We ran revTPSS on SiSn (No. 225) (remark: doubtful: it includes the strain energy of another functional's geometry) and found that its energy relative to the P-3m1 structure is 15.72 meV/atom.
We ran GFN1-xTB (tight binding) on BiSe (No. 225) and found that its energy relative to the P-3m1 structure is 150.7 meV/atom.